DFT results

At the r²SCAN+rVV10 level, AlGaNAs (space group P1) (remark: doubtful: it includes the strain energy of another functional's geometry) shows a total energy minus that of the Cm configuration in which 67% of pairs are unlike of -0.893 meV per atom.